DFT results

[DFT-r2SCAN] monoclinic TiPt2CuAl2 (No. 10): cell volume per atom = 15 Å^3/atom
[DFT (LDA)] ScInGaN3 (Cc), neutral In vacancy, 36-atom cell, from the pure elements (remark: doubtful: it includes the strain energy of another functional's geometry): energy of formation = 6.9 eV
[PET-OMat-S (machine-learned potential)] BaPd2Ga (R-3m): enthalpy of formation = -0.7 eV atom⁻¹
[DFT-r2SCAN] monoclinic HoH2O2Cl (No. 11): magnetic moment per atom = 0.7 Bohr magnetons per atom
[DFT-HSE06] trigonal Y2Pd6P3 (No. 157), neutral Y antisite on the Pd site (3-fold site), 33-atom cell, from the pure elements (remark: doubtful: it includes the strain energy of another functional's geometry): energy of formation = 0.0 eV
[DFT (LDA)] cubic Cd4SeS3 (No. 215) (remark: doubtful: it includes the strain energy of another functional's geometry): ΔH_mix relative to CdS (F-43m) and CdSe (F-43m) = 4.425 meV atom⁻¹
[DFT-HSE06] tetragonal Ba5Bi2O2 (No. 123), neutral H interstitial defect, 36-atom cell (remark: doubtful): calculated width of the largest electronic gap close to EF = 0.664 eV
[DFT-PBEsol] orthorhombic GaAlN2 (No. 33), (0 1 0) surface plane, 6.3 Å film: surface formation energy = 2.1 J/m²
[DFT-PBEsol] lacunar spinel Ti4GaS8, (0 0 1) surface plane, 4.9 Å film: N(E) within ~0.2 eV of EF = 0.801 states/eV per atom
[vdW-DF-C09] rhombohedral In3Te4 (No. 166), In-site Ga (site 1 of 2), 1 in 12 (remark: doubtful: it includes the strain energy of another functional's geometry): substitutional energy = 0.2 eV
[DFT-PBEsol] tetragonal Mg4MnPd5 (No. 123), (1 1 0) surface plane, 8.5 Å film (remark: not the ground state): surface formation energy = 1.4 J/m²
[rVV10] 1T-VS2 (No. 164), vanadium-site Ti, 1 in 9: N(E) within ~0.4 eV of EF = 0.597 states/eV per atom, spin polarisation of the electronic states near the Fermi level = 20.08 %, net spin magnetisation per cell = 5.631 Bohr magnetons, maximum site-projected spin moment = 0.690 Bohr magnetons
[DFT-HSE06] trigonal Pd2CuIn (No. 156), (11-20) surface plane, 4.4 Å film: N(E) within ~0.2 eV of EF = 0.652 states/eV per atom
[r²SCAN+rVV10] orthorhombic MgCd3Te4 (No. 25), Cd-site Ga (site 1 of 2), 1 in 12 (remark: doubtful: it includes the strain energy of another functional's geometry): substitutional energy = 1.2 eV
[DFT-r2SCAN] CoAlCl6, neutral Al vacancy in a sheet, 32-atom cell (remark: doubtful: the run may have ended in a false, metastable or unconverged electronic or spin state): ionization potential (IP) = 7.5 eV
[MACE-MPA-0 (machine-learned potential)] tetragonal Ti3IrCo2 (No. 123) (remark: doubtful: it relaxed to a cell whose proportions differ from the given one's by over 8%): modulus of rigidity (Hill average) = 34.17 GPa, VRH Young's modulus = 96.15 GPa, single-crystal elastic constant C11 = 205.1 GPa, single-crystal elastic constant C12 = 180.8 GPa, single-crystal elastic constant C13 = 154.0 GPa, single-crystal elastic constant C33 = 181.7 GPa
[MACE-MPA-0 (machine-learned potential)] TaV5N10 (Cm) (remark: doubtful: the cell and its end members may not have kept one structure): ΔH_mix relative to Ta3N5 (Cmcm) and V3N5 (Cmcm) = 19.84 meV atom⁻¹
[DFT-r2SCAN] hexagonal La2PtPdP2 (No. 187), P-site As (next to 3 Pd), 1 in 8: N(E) within ~0.4 eV of EF = 0.335 states/eV per atom
[DFT-PBEsol] Cs3HSe2O8 phase III, O-site P (site 2 of 3), 3.12% P: calculated ε(lowest unoccupied) − ε(highest occupied) = 1.142 eV
[AM05] AgIn3 (P-6m2), (11-20) surface, 8.1 Å film (remark: doubtful: the cells may differ in a second way, such as a distortion that only some of them made, so their differences needn't come from the stated change): work function = 3.8 eV
[DFT-HSE06] rhombohedral Ni6AgS8 (No. 148), S-site Se (next to 1 Ag and 3 Ni), 1 in 16: N(E) within ~0.4 eV of EF = 0.397 states/eV per atom
[DFT-r2SCAN] rhombohedral Ta7V6 (No. 166), (10-11) surface plane, 8.6 Å film: surface formation energy = 2.8 J/m²
[AM05] trigonal VNbCSn (No. 164), neutral H interstitial defect, 32-atom cell, from the pure elements (remark: doubtful: it includes the strain energy of another functional's geometry): energy of formation = 0.6 eV
[MN12-SX] trigonal Mg3Zn3S4Se2 (No. 156): calculated width of the largest electronic gap close to EF = 3.006 eV, calculated ε(lowest unoccupied) − ε(highest occupied) = 3.006 eV
[SCAN+rVV10] Sc2Bi3SbTe9 (P1), neutral Te-on-Sc antisite (site 2 of 2), 30-atom cell, from the pure elements (remark: doubtful: it includes the strain energy of another functional's geometry): energy of formation = 3.9 eV
[DFT (LDA)] trigonal Zr2O (No. 164), (11-20) surface plane, 4.9 Å film: calculated bandgap = 0.0 eV
[DFT-HSE06] Fe3As (P63/mmc), (10-10) surface, 4.3 Å film: N(E) within ~0.2 eV of EF = 0.304 states/eV per atom, spin polarisation of the electronic states near the Fermi level = 12.19 %, maximum site-projected spin moment = 2.992 Bohr magnetons
[rMS-RPBEl] CuF3, two-dimensional crystal: CBM depth below vacuum = 8.0 eV
[DFT-HSE06] orthorhombic K4H3Cl (No. 65), neutral K vacancy (next to 1 Cl and 5 H), 48-atom cell (remark: doubtful: the run may have ended in a false, metastable or unconverged electronic or spin state): calculated width of the largest electronic gap close to EF = 4.608 eV, calculated ε(lowest unoccupied) − ε(highest occupied) = 0.000 eV, maximum site-projected spin moment = 0.183 Bohr magnetons
[DFT-r2SCAN] hexagonal MgYbGa4 (No. 187), (11-20) surface plane, 8.7 Å film: avg. NN distance rNN = 2.705 Å, film thickness measured between the outermost atomic centers = 7.050 Å, shortest interatomic contact = 2.588 Å
[DFT-r2SCAN] trigonal In2NP (No. 156), neutral H interstitial defect, 36-atom cell: maximum host-atom displacement = 0.648 Å
[DFT-HSE06] Ta2Pt4Ni3, (001) film, about 8 Å thick (on the ordered crystal's own axes), with Cu for the outermost Ni: calculated bandgap = 0.0 eV